First-principles data

hydroxyl-terminated hexagonal La2O3(0001) with a surface OH density of 10.0 nm⁻², O atom (in C5H7O2; bonded to C, and to La of the surface) of reacted acetylacetone (enol) (split into C5H7O2 (on La) and H (on O)), at a coverage of 0.83/nm²; HSE06 ΔSCF on r2SCAN+rVV10 geometries (remark: its lab check passed, but had no case like this; one of several forms of this termination; the surface is metastable, as it has a lower form; the substrate's O line converged slowly; other products may be lower; a little less sure, as it converged slowly); O 1s relative binding energy (substrate line set to zero) 3.04 eV
rhombohedral LAO (R-3c), Cu replacing Al, charge -2, atom: O with 1 Al at 1.80 Å, 1 Cu at 2.08 Å and 4 La at 2.40 to 2.88 Å, 2.1 Å from the defect; r2SCAN ΔSCF (remark: such values missed their lab check); ΔE_B(O 1s) relative to the perfect crystal -0.84 eV; initial-state term of ΔE_B(O 1s) (defective minus perfect crystal) -0.59 eV; ΔE_B(O 1s) due to final-state effects (vs. the pristine host) -0.25 eV